Computed values

Xe (Im-3m), at 1.5 GPa / rVV10 / average volume per atom: 47.3 Å³/atom
ZrTaSTe3 (P3m1) / rVV10 / lowest optical phonon frequency at Γ (imaginary shown as negative): 22.76 cm-1
InCr4NiSe8 (F-43m) / DFT-PBEsol (remark: doubtful) / computed E_g: 0.00 eV
Ta7Cu6 (R-3m), +1.5% biaxial strain parallel to (0001), zero out-of-plane strain / ADP (force field) / strain energy: 7.821 meV/atom / average of the two in-plane principal stresses (tension taken as positive): 5.242 GPa
Y4In2O (P21/m), +1% biaxial strain in the (001) plane / DFT-r2SCAN / a: 6.427 Å / b-axis length: 6.926 Å / lattice constant c: 9.047 Å / crystal density: 5.331 g/cc / mean nearest-neighbor separation: 2.476 Å / shortest Y–X distance (X in the first shell): 2.201 Å
IrNi4Ag (P3m1) / DFT-HSE06 / ΔE_f: 0.04 eV atom⁻¹
CdHfN2 (P3m1), on the lattice of ZnHfN2 / DFT-HSE06 / computed E_g: 2.97 eV
Mo2TiSe6 (C2/m) / r²SCAN+rVV10 / crystal density: 6.101 g/cc / mean nearest-neighbor separation: 2.515 Å / a: 14.43 Å / b-axis length: 3.376 Å / lattice constant c: 8.614 Å / interaxial angle β in the conventional cell: 112.2 deg